ordered Cd0.375Zn0.625Te (No. 8), substitutional Cl impurity at the Te site (ClTe) (site 6 of 8), 1 out of 24
functional: r2SCAN+D4
remark: doubtful: it includes the strain energy of another functional's geometry
substitution energy E_sub: 0.33 eV

Hf2Pt2Se5Te3 (Pm), Sb substituting for Se (site 3 of 5), 1 in 10
functional: rVV10
substitution energy E_sub: 1.53 eV

La3Ag4Sn2Ge2 (No. 12), substitutional Al impurity at the Sn site (AlSn), 1 out of 6
functional: GGA-PBEsol
substitution energy E_sub: 0.62 eV

HfPdSb (No. 62), substitutional Bi impurity at the Sb site (BiSb), 1 out of 8
functional: TM
remark: doubtful: it includes the strain energy of another functional's geometry
substitution energy E_sub: 1.16 eV

Lu2MnSe4 (I41/amd), Zr substituting for Lu, 1 in 8
functional: r²SCAN
remark: doubtful: it includes the strain energy of another functional's geometry
substitution energy E_sub: 1.79 eV

Sc6GaN7 (No. 12), substitutional S impurity at the N site (SN) (site 4 of 4), 1 out of 21
functional: PET-OMat-S (machine-learned potential)
substitution energy E_sub: 1.19 eV

Sr4SbP2 (No. 122), substitutional As impurity at the Sb site (AsSb), 1 out of 4
functional: GGA-PBEsol
substitution energy E_sub: -0.35 eV

SrCuO2 (No. 63), substitutional Mo impurity at the Cu site (MoCu), 1 out of 8
functional: r²SCAN
remark: doubtful: the cells may be in different spin or electronic states, so their differences needn't come from the stated change
substitution energy E_sub: -0.71 eV

Nb2Pt9Al (No. 123), substitutional Zn impurity at the Pt site (ZnPt) (site 3 of 4), 1 out of 18
functional: r²SCAN
substitution energy E_sub: 1.07 eV

Ta3W2Fe (P4/mmm), Al substituting for Fe, 1 in 4
functional: r²SCAN
substitution energy E_sub: -0.36 eV

Ba2WInO6 (No. 225), substitutional Ca impurity at the Ba site (CaBa), 1 out of 8
functional: PET-MAD-S 1.6 (machine-learned potential)
substitution energy E_sub: 0.98 eV

Ta4FeP (No. 124), substitutional W impurity at the Ta site (WTa), 1 out of 16
functional: HSE
substitution energy E_sub: 0.60 eV